PBEsol+DMFT gives Fe replacing Ni (FeNi) (4-fold site) in calcium cobalt nickel arsenide (Ca₂CoNi₃As₄) (C222) (1/9 substitution) a largest lasting moment of a d shell in the paramagnet of 1.884 μB and a largest instantaneous moment of a d shell of 2.406 μB. PBEsol+DMFT predicts that the (001) surface of LiCrGe2O6 (C2/c) (10.2 Å film) has a largest lasting moment of a d shell in the paramagnet of 2.927 μB and a largest instantaneous moment of a d shell of 3.051 μB. PBEsol+DMFT predicts that ZrFeCo2 (C2/m) has a largest lasting moment of a d shell in the paramagnet of 1.621 μB and a largest instantaneous moment of a d shell of 2.269 μB. PBEsol+DMFT gives GeNiO₄Zn (Cmcm) (remark: not the ground state) a largest lasting moment of a d shell in the paramagnet of 1.885 μB and a largest instantaneous moment of a d shell of 1.915 μB.